Calculated properties

r2SCAN+rVV10 run on Si(100)-(2×1), with one H on each dimer atom, band of the rock of CH3 bonded to C (mixed with the C-C stretch of CH2 bonded to C and Si; C-C stretch of CH3 bonded to C; the 2nd highest in wavenumber of 3 such; one mode per cell) at the reacting site after the step Si-H* + Si(nPr)Cl3 → Si-Si(nPr)Cl2* + HCl, 1.2 nm² cell (remark: the product may have lower forms) finished: contribution of the assigned motion to the band = 34 %
r2SCAN on r2SCAN+rVV10 geometries run on adsorbate-free W (110) facet, surface W atom (bonded to H and 10 W, and to C and Al of the adsorbate; 0.2 Å above the adsorbate-free surface's top heavy atom) beside the adsorbed product of the step AlMe3 → AlMe2* + Me*, adsorbate coverage of 0.88 per nm² (remark: the product may have lower forms) finished: net Bader charge of the tungsten atom in the ground state = 0.21 e, final-state Bader charge of W, including the core-hole charge = -0.40 e
r2SCAN ΔSCF run on TaN(001)/a-SiO2/TaN(001) MIM structure with 4.0 added oxygen atoms per nm², O atom (bonded to 2 Si at 1.70 Å and 1 Ta at 2.72 Å; 2.6 Å into the amorphous SiO2 from the electrode's outer plane) in a stack (remark: atoms' shifts narrowly missed their lab check; one small model of the interface; the shift's zero is unsure by a few tenths of an eV) finished: O 1s core-level shift with respect to the mean binding energy in a-SiO2 3–5.5 Å from the metal = 0.29 eV
transition-state theory on HSE06-D3(BJ)//r2SCAN+rVV10 run on amorphous InGaZnO4 film surface with an areal OH density of 6.9/nm², tetrakis(dimethylamido)hafnium adsorbed on a full inhibitor layer of butanethiol (bound by BuSH + OH* → C4H9S* + H2O; 5.2 per nm²), less one molecule per cell,, lateral cell area 1.16 nm², under 10 Pa of gas (remark: not checked against measurements; one patch of a glass that a learned potential made; the slab has a lower form; with estimated vibrations) finished: log10 of the equilibrium fractional coverage of the molecular (non-dissociated) precursor state at 250 °C, ignoring its reactions = -10.0
PBEsol run on vacancy-compensated ZB AlN (4.17% of cation sites and 4.17% of N sites vacant), relaxed lattice, Al46N46 simulation cell (remark: not checked against measurements) finished: relative energy (wurtzite phase = 0) = 79.0 meV per formula unit
ωB97M-V//ωB97X-D3(BJ) run on loss of Br⁺ from gas-phase RhClBr⁺ leaving neutral RhCl (remark: not checked against measurements; a ground state's spin is unsure) finished: ΔE of dissociation at 0 K = 4.21 eV
ωB97X-D3(BJ) run on transition state of the gas-phase reaction CH3CH2OH + Si(OH)3(Si(OH)3) → SiH(OH)3 + Si(OH)3(OCH2CH3), singlet path; second reactant: a molecular model of an oxygen vacancy, which is an Si-Si bond; surface modeled: silica finished: magnitude of the imaginary wavenumber = 222 cm⁻¹, sum of Hirshfeld atomic charges Σq over the fragment from reactant 1 = 0.27 e
r2SCAN on HSE06 geometries run on wurtzite GaN (P63mc), vacancy of Ga next to interstitial H, charge 0, spin 1, about Cs symmetry, nucleus: Ga with 4 N at 1.88 to 1.99 Å, 3.29 Å from the atom with the most spin, mean of 2 alike (remark: the isotropic part lacks core polarization; in a test radical the isotropic part was over 25% off the all-electron value) finished: gallium-69 contact hyperfine constant = -15.5 MHz, b(⁶⁹Ga) (axial hf term, A∥ = a + 2b) = -0.34 MHz